DFT results

Crystal; Symmetry; Method; Remark; Highest zone-center phonon [cm⁻¹]
Ti2CuPdAl2; C2/m; PBEsol; without LO-TO splitting; 490
mercury monoxide (HgO); P6₃mc; PBEsol; without LO-TO splitting; 323